DFT results

gaseous Ru(CO)(tBu-dad), name: carbonyl(1,4-di-tert-butyl-1,4-diazabutadiene)ruthenium | ωB97M-V//ωB97X-D3(BJ) (remark: a ground state's spin is unsure) | C 2p contribution to the orbital from which the electron is removed in vertical ionisation 33 % | N 2p contribution to the orbital from which the electron is removed in vertical ionisation 27 % | Ru 4d contribution to the orbital from which the electron is removed in vertical ionisation 24 % | C 2s contribution to the orbital from which the electron is removed in vertical ionisation 5 % | residual weight of the vertically ionized orbital after projecting out the occupied free-atom shells 6 % | rms radius of the hole orbital for vertical ionization 2.1 Å
gaseous NbCl5(py), name: pentachloro(pyridine)niobium | ωB97M-V//ωB97X-D3(BJ) | C 2p contribution to the orbital from which the electron is removed in vertical ionisation 87 % | Cl 3p contribution to the orbital from which the electron is removed in vertical ionisation 10 % | rms radius of the hole orbital for vertical ionization 2.1 Å
gaseous Mn(EtCp)(OH), name: (ethylcyclopentadienyl)(hydroxo)manganese | ωB97M-V//ωB97X-D3(BJ) (remark: spin-contaminated) | C 2p contribution to the orbital from which the electron is removed in vertical ionisation 80 % | Mn 3d contribution to the orbital from which the electron is removed in vertical ionisation 13 % | rms radius of the hole orbital for vertical ionization 1.9 Å
gaseous TaCl4(hfac), name: tetrachloro(hexafluoroacetylacetonato)tantalum | ωB97M-V//ωB97X-D3(BJ) | C 2p contribution to the orbital from which the electron is removed in vertical ionisation 49 % | O 2p contribution to the orbital from which the electron is removed in vertical ionisation 37 % | Cl 3p contribution to the orbital from which the electron is removed in vertical ionisation 10 % | rms radius of the hole orbital for vertical ionization 1.9 Å